We ran ωB97X-D3(BJ) on the gas-phase abstraction Rh(EtCp)(CO)2 + O → Rh(cyclo[C(CHCH3)CHCHCHCH])(CO)2 + OH and found that its first product's Hirshfeld charge on rhodium is 0.21 e, its distance between the newly bonded O and H atoms in the second product is 0.98 angstrom, its Mayer bond order between the newly bonded O and H atoms in the second product is 0.99 and its Hirshfeld partial charge q(O) in the second product is -0.17 e.

When a surface O atom (bonded to O and 3 Hf; 3.6 Å below the adsorbate-free surface's top heavy atom; one of 2 alike) beside reacted XeF2 (split into Xe (with no bond to the surface) and 2 × F (on Hf)) on a-HfO2 (6.7 F/nm²) (adsorbed at an areal density of 0.84/nm²) is calculated with r2SCAN on r2SCAN+rVV10 geometries (remark: one small patch, and a learned potential made the glass; the surface is metastable, as it has a lower form; other products may be lower; less sure, as electrons probably drifted into a level that the hole pulls down), the net Bader charge of the core-ionized oxygen atom, core-hole charge included is -0.40 e.

We ran optB88-vdW//rev-vdW-DF2 on the reaction AlH3(N(CH3)3)* → AlH3* + N(CH3)3* on Al/Ni-terminated NiAl(110) precovered with 0.6 iPr-amd per nm² (1.64 nm² cell, iPr-amd: N,N'-diisopropylacetamidinate) (remark: the same calculation in rev-vdW-DF2 missed its lab check on clean surfaces' barriers; only an estimate, as no saddle converged; the clean surface's cell may differ in width; the clean surface's value is doubtful) and found that its difference in gas-referenced transition-state energy between the covered and clean surfaces (covered − clean) is -0.23 eV.

When a Zn atom (bonded to 4 O; 3.76 Å from the defect) at an O vacancy holding one H (charge -1; as H on metal; the missing O was bonded to 1 In and 3 Zn; nearest metals Zn at 1.8 Å, Zn at 2.0 Å, Zn at 2.2 Å, In at 2.7 Å and Zn at 3.0 Å) in amorphous In-Zn oxide (In:Zn = 1:5) is calculated with LAK on r2SCAN geometries (remark: such values missed their lab check; a learned potential made the glass; it may ionize in a larger cell; metals trap two of the electrons, and in HSE06 such forms are almost never as stable as charge +1; includes a lasting rearrangement of the glass), the ⁶⁷Zn quadrupole coupling constant (C_Q) is 25.2 MHz.